DFT results

| Formula | Symmetry | Case | Method | Remark | Result |
|---|---|---|---|---|---|
| GdRh3Pd2 | P6322 | - | PBE+U | - | volume per atom 16 Å³/atom |
| HfNi3Si4 | Pm | - | WC | - | DOS near EF (about ±0.2 eV) 0.392 states/eV per atom |
| Al2Fe3Ge | R-3m | - | WC | not the ground state | magnetic moment per atom 0.8 Bohr magnetons per atom |
| carbon dioxide | P42/mnm | at 2 GPa | PBEsol+D3(BJ)-ATM | - | frequency of the lowest Γ-point optical mode (negative values denote imaginary frequencies) 119.6 cm-1 |
| IrPt2Ge4 | C2/m | - | r²SCAN | - | cell length a 12.19 Å; b 3.474 Å; lattice constant c 6.256 Å; crystallographic density Dx 12.20 g/cm^3; mean NN distance 2.500 Å; angle β between the conventional lattice vectors a and c 116.1 degrees |
| W2NbS5Te | P3m1 | - | PBEsol+DMFT | - | largest long-lived d-shell local moment in the paramagnetic state 0.225 μB; largest instantaneous d-shell magnetic moment 1.691 μB; quasiparticle mass enhancement 1/Z 1.129 |
| RhPd3 | Pmmn | on the lattice of RhNi3 | LDA | - | calculated bandgap 0.0 eV |
| Pd3C | R-3c | - | r²SCAN | - | calculated bandgap 0.0 eV |